Calculated properties

PET-MAD-S 1.6+D3(BJ) (machine-learned potential) run on InAl3As4 [R3m] finished: average κL at 300 K = 26.24 W/m·K, lattice thermal conductivity perpendicular to the c axis at 300 K = 33.30 W/m·K, κph ∥ c at 300 K = 12.12 W/m·K, Tr(κL)/3 at 300 K with zero isotopic mass variance = 26.26 W/m·K